DFT results

## iPrOH adsorbed on Si(100)-(2×1), with one H on each dimer atom, 0.85 intact molecules per nm²
r2SCAN+rVV10 results
energy cost of deforming the surface to its adsorbed geometry: 0.01 eV
distortion energy of the adsorbate, E_dist,ads: 0.01 eV
ΔE_int of the deformed adsorbate and slab: -0.37 eV
dispersion component of the adsorption energy from the nonlocal correlation functional: -0.23 eV

## a-InGaZnO4, O atom (of a hydroxyl; neighbours Zn at 1.93 Å (which has 4 O), In at 2.13 Å (6 O), Zn at 2.17 Å (5 O); H at 0.979 Å; 0.98 Å from the defect) at interstitial H (charge +1; as a hydroxyl; nearest metals Zn at 2.2 Å, Zn at 2.4 Å, In at 2.5 Å, Ga at 2.7 Å and Ga at 2.8 Å), broadening of 1 eV, energy axis shifted so the ZnO peak matches experiment
r2SCAN with half a core hole results
remark: such values missed their lab check; a learned potential made the glass
oxygen K-edge photoabsorption onset (defined by σ reaching 0.25 Mb): 533.97 eV
O K-edge XAS centroid (528–548 eV): 540.38 eV
oxygen K-shell absorption peak energy Ep (only peak): 539.6 eV

## Ge–W pair (neutral atoms, isolated), putative electronic ground state
scalar-relativistic r2SCAN results
HOMO energy at 1.4 Å: -4.28 eV
HOMO energy at 1.5 Å: -4.73 eV
HOMO energy at 1.6 Å: -4.78 eV
HOMO energy at 1.8 Å: -4.55 eV
HOMO energy at 2 Å: -4.59 eV
HOMO energy at 2.2 Å: -4.78 eV

## electron-induced dipolar dissociation of gaseous RhCl(PF3) into Cl⁻ and Rh(PF3)⁺
PBE0-D3(BJ)//ωB97X-D3(BJ) results
remark: not checked against measurements; a ground state's spin is unsure
thermodynamic energy threshold E_thr at 0 K: 7.45 eV